Simulation summary

At the DFT (PBEsol) level, Ho2O3 (holmium oxide) [P-3m1] (remark: not the ground state) shows a net spin moment of 1.60 μ_B/atom.

According to DD-RSH-CAM, Ca2AsH [Cmcm] has a theoretical widest DOS gap near the Fermi level E_F of 1.967 eV and a theoretical HOMO-LUMO energy gap ΔE_HL of 1.967 eV.

According to SCAN+rVV10, a (110)-oriented surface of intermetallic WMoPt4 [P4/mmm] (3.9-Å-thick slab) (remark: doubtful: it includes the strain energy of another functional's geometry) has a surface energy γ of 2.91 J m-2.

At the hybrid DFT (HSE06) level, a barium dopant on a lanthanum site (Ba_{La}) (7-fold site) in X1-La2SiO5 (substituted fraction x = 1/8) shows a theoretical widest DOS gap near the Fermi level E_F of 4.298 eV, a theoretical HOMO-LUMO energy gap ΔE_HL of 1.784 eV, a total spin moment m_s of the cell of 1 μB and a maximum atom-resolved spin moment of 0.796 μB. When La2SiO5 (P21/c) is measured, the optical gap is 4.94 eV (undoped, indirect Tauc plot, diffuse reflectance).

At the optB88-vdW level, a neutral vacant tellurium site (Va_{Te}) (next to 2 Cr, 1 In and 1 V) in InCr3VTe8 (indium chromium vanadium telluride) [R3m] (26-site supercell, all Δμ = 0 relative to the elemental phases) (remark: doubtful: it includes the strain energy of another functional's geometry) shows a formation energy E_f of 1.31 eV.

According to hybrid DFT (HSE06), a (010)-oriented surface of intermetallic Au2ZnAl2 [Pmmn] (4.3-Å-thick slab) has a density of states within about 0.2 eV of the Fermi energy of 0.305 states/eV per atom.

At the BEEF-vdW level, Ba2Nb13ZnO18 (barium niobium zinc oxide) [Fmm2] shows a density of states within about 0.4 eV of the Fermi energy of 0.311 states/eV per atom.

At the DFT (PBEsol) level, a neutral Al vacancy (14-fold site) in Ru2IrNiAl4 [R-3m] (32-atom cell, from the pure elements) shows a formation energy E_f of 3.98 eV.

According to rVV10, a neutral vacant selenium site (Va_{Se}) (site 2 of 6) in NbWSe3Te [P3m1] (48-atom supercell) has a density of states within about 0.4 eV of the Fermi energy of 0.568 states/eV per atom.

According to DFT (PBEsol), the (110) surface of Y2ZrAs3 [I4/mmm] (5.6 Å film) has a density of states within about 0.2 eV of the Fermi energy of 0.298 states/eV per atom.

According to TM, K2MnCl4Br2 [I4/mmm] has a net spin moment of 0.33 μ_B/atom.

According to DFT (LDA), a 2D sheet of SbP [R3m] (3-layer stack) (remark: doubtful) has an E_vac − E_F of 4.13 eV.